DFT results

| crystal | case | method | net spin on all the La atoms [electrons] | net spin on all the O atoms [electrons] |
|---|---|---|---|---|
| A-La₂O₃ | oxygen monovacancy, charge -2, spin 1, on the O site with 4 La at a mean 2.39 Å, about C3v symmetry | PBEsol on HSE06 geometries | 1.24 | 0.76 |